Calculated properties

HSE06 run on La3Al5O12 [Ia-3d] finished: calculated band gap Eg = 5.20 eV
HSE06 run on tetragonal Y2PbTe [No. 123] finished: calculated band gap Eg = 0.00 eV
r²SCAN run on cubic CaHfF6 [No. 225] finished: calculated band gap Eg = 8.26 eV
HSE06 run on orthorhombic Ho2AlS [No. 63] (remark: 4f levels left out) finished: calculated band gap Eg = 0.00 eV
PBEsol run on triclinic MgPd7Au4 [No. 2] finished: calculated band gap Eg = 0.00 eV
HSE06 run on chalcopyrite MgSnP2 finished: calculated band gap Eg = 2.14 eV
DD-RSH-CAM with spin-orbit coupling run on CaZn(AsO4)(OH) [P212121] finished: calculated band gap Eg = 7.09 eV
HSE06 run on rhombohedral strontium orthoarsenate [No. 166] finished: calculated band gap Eg = 6.23 eV
HSE06 run on tetragonal ScIn3S6 [No. 141] finished: calculated band gap Eg = 1.81 eV
HSE06 run on orthorhombic CaAg2SiSe4 [No. 23] finished: calculated band gap Eg = 0.80 eV
HSE06 run on wurtzite MgTe [P63mc] finished: calculated band gap Eg = 3.32 eV [experimental value: band gap = 3.49 eV (β, wurtzite, direct)]
HSE06+D3 run on monoclinic K3CaHP2O8 [No. 12] finished: calculated band gap Eg = 7.09 eV
r²SCAN run on monoclinic LaMg11Rh [No. 12] finished: calculated band gap Eg = 0.00 eV
r²SCAN run on thortveitite-type Sc2Ge2O7 [C2/m] finished: calculated band gap Eg = 5.07 eV
evGW0 run on gamma-C2S finished: calculated band gap Eg = 7.60 eV
HSE06 run on triclinic Rb2Pb4O7 [No. 2] finished: calculated band gap Eg = 2.01 eV
HSE06 run on tetragonal Ag5Te3 [No. 140] finished: calculated band gap Eg = 0.00 eV
r2SCAN+rVV10 run on orthorhombic Hg2CdSeS2 [No. 44] finished: calculated band gap Eg = 0.14 eV
r²SCAN run on B2 TiFe finished: calculated band gap Eg = 0.00 eV [experimental value: band gap = 0 eV (CsCl type, a metal, no gap)]
DD-RSH-CAM with spin-orbit coupling run on LiAgO [I4/mmm] finished: calculated band gap Eg = 3.13 eV
HSE06 run on tetragonal SnGe2O6 [No. 136] finished: calculated band gap Eg = 3.30 eV
HSE06 run on orthorhombic YCuS2 [No. 62] finished: calculated band gap Eg = 2.67 eV
r²SCAN run on rhombohedral Ta3C [No. 166] finished: calculated band gap Eg = 0.00 eV
HSE06 run on chalcopyrite MgSnAs2 finished: calculated band gap Eg = 1.16 eV
r2SCAN+rVV10 run on NbV3O10 [P-4m2] finished: calculated band gap Eg = 1.50 eV
HSE06 run on In2AsP [P-4m2] finished: calculated band gap Eg = 0.83 eV
HSE06 run on Sc2S3-type lutetium(III) selenide finished: calculated band gap Eg = 2.07 eV
r2SCANh run on garnet-type Ca3In2Si3O12 finished: calculated band gap Eg = 5.51 eV
TASK run on rock-salt strontia [No. 225] finished: calculated band gap Eg = 4.92 eV [experimental value: band gap = 5.8 eV]
HSE06 run on rhombohedral BiScTe3 [No. 160] (remark: without spin-orbit coupling) finished: calculated band gap Eg = 1.29 eV
r²SCAN run on LiPd [P-6m2] finished: calculated band gap Eg = 0.00 eV
r²SCAN run on Sc5Ag4Si6 [Immm] finished: calculated band gap Eg = 0.00 eV